First-principles data

With HSE06, we obtain for GeSb₂SeTe₃ (space group R3m, #160) a calculated E_g (direct) of 0.648 eV. Calculations on a neutral Al vacancy in α-lithium aluminum oxide (28 atoms/cell) with r2SCAN+D4 yield a net magnetic moment of the simulation cell (spin only) of 3 μ_B and a maximum site-projected spin moment of 0.369 μ_B.